DFT results

PBEsol on HSE06 geometries gives C on N's site next to C on N's site in Si2N2O (space group Cmc21) (charge +1, spin 1/2, about C1 symmetry, nucleus: Si with 1 O at 1.59 Å, 1 N at 1.70 Å and 2 C at 1.82 to 1.84 Å, 1.82 Å from the atom with the most spin) (remark: this charge is never the stable one) a spin-up minus spin-down electron count in the atom's Voronoi cell of 0.021 electrons. rev-vdW-DF2//r2SCAN+rVV10 predicts that N adsorbed on clean NiAl(110), coverage 17.3 nm⁻² (surface unit cell of 0.92 nm²) (remark: a rebuilt layer, which a real surface needn't reach; r2SCAN+rVV10 missed its lab check on level shifts) has an electronic work function of 4.96 eV and a work-function difference, modified minus unmodified surface of 0.08 eV. HSE06 on r2SCAN geometries predicts that substitutional Ga on the Ge site at the 30° Shockley partial dislocation in cubic Ge (space group Fd-3m, No. 227) (Burgers vector 1/6⟨112⟩, line along ⟨110⟩, glide plane (111), core structure: glide set, with its core atoms paired along the line, one defect per 16.1 Å of line) (remark: the same calculation in r2SCAN missed its lab check in Si; an electronic state is unsure) has a dislocation binding energy for a Fermi level 0.11 eV above the valence band maximum, positive if attractive of 0.19 eV and a dislocation binding energy for a Fermi level 0.61 eV above the valence band maximum, positive if attractive of 0.19 eV. r2SCAN+rVV10 with PBEsol's Born charges and ε∞ predicts that rutile-type TiO2 ((101) film strained 50% of the way to the lattice of IrO2, space group P21/c, the ideal rutile cell's axes, single domain at 0 K and fixed strain) (remark: this method missed its lab check; undoped rutile TiO2 comes out much too soft) has an out-of-plane dielectric constant between fields of ±1 MV/cm of 263, an induced out-of-plane polarisation at a field of 1 MV/cm of 23.23 μC cm⁻² and an out-of-plane energy storage density at 1 MV/cm of 10.11 J/cm³.